First-principles data

crystal  case  functional  remark  Arrhenius activation energy of the reaction from the adsorbed state (250 °C) [eV]  log10 of the rate constant of the reaction from the adsorbed state in s⁻¹ (250 °C)
amorphous HfO2 with 6.7 OH per 100 Å² of surface  reaction O-H* + Hf(NMe2)4 → O-Hf(NMe2)3* + HNMe2 (Hf(NMe2)4 = tetrakis(dimethylamido)hafnium) at a full inhibitor layer of 1,2,4-triazole (bound by triazole + OH* → C2H2N3* + H2O; 4.2 per nm²), less one molecule per cell,, cell footprint 1.19 nm², gas pressure set to 10 Pa  transition-state theory on rev-vdW-DF2//r²SCAN+rVV10  not checked against measurements; one patch of a glass that a learned potential made; the top may be a constrained point on the way into the layer; with estimated vibrations  0.72  6.1